Simulation summary

[r2SCAN shifted to the HSE06 gap + spin-orbit coupling] Ca2BiF in P21/c: calculated onset energy in excess of the band gap E_g = 0.20 eV, absorption threshold for vertical transitions at α = 10 μm⁻¹ = 1.94 eV, optical absorption coefficient for vertical transitions at a wavelength of 589 nm = 19 per μm, ideal solar cell efficiency for a 0.5 μm thick absorber with direct absorption only = 28.4 %
[r2SCAN+U shifted to the HSE06 gap] CoCeNa₂F₈ in P2/m: calculated onset energy in excess of the band gap E_g = 0.22 eV, absorption threshold for vertical transitions at α = 10 μm⁻¹ = 3.92 eV, optical absorption coefficient for vertical transitions at a wavelength of 589 nm = 1.6 per μm, ideal solar cell efficiency for a 0.5 μm thick absorber with direct absorption only = 14.5 %
[r2SCAN+rVV10 shifted to the HSE06 gap] Ba3CaP2Cl2 in Cm: calculated onset energy in excess of the band gap E_g = 0.07 eV, absorption threshold for vertical transitions at α = 10 μm⁻¹ = 2.43 eV, optical absorption coefficient for vertical transitions at a wavelength of 589 nm = 3.6 per μm, ideal solar cell efficiency for a 0.5 μm thick absorber with direct absorption only = 22.3 %
[r2SCAN+U+rVV10 shifted to the HSE06 gap] CrFeO₂Cl₂ in Pmm2: calculated onset energy in excess of the band gap E_g = 0.58 eV, absorption threshold for vertical transitions at α = 10 μm⁻¹ = 3.63 eV, optical absorption coefficient for vertical transitions at a wavelength of 589 nm = 0.00 per μm, ideal solar cell efficiency for a 0.5 μm thick absorber with direct absorption only = 3.7 %